- polar orthorhombic Hf<sub>0.25</sub>Zr<sub>0.75</sub>O<sub>2</sub> (space group 29) with a cation-site Si fraction of 6.25%, stress-free, one quasi-random Zr23Hf7Si2O64 cell: r2SCAN+rVV10 (remark: a more distorted form of the stress-free polar phase is lower) O effective coordination number 3.1, mean bond length of oxygen atoms 2.087 Å
- antipolar orthorhombic (Pbca) Hf<sub>0.5</sub>Zr<sub>0.5</sub>O<sub>2</sub> doped with 3.12 cat.% Mg, charge-compensated by oxygen vacancies on 1.56% of the O sites, clamped to the polar phase's (001) plane at +1% biaxial strain, in its own lowest orientation, one quasi-random Zr16Hf15MgO63 cell: r2SCAN+rVV10 O effective coordination number 3.4, mean bond length of oxygen atoms 2.141 Å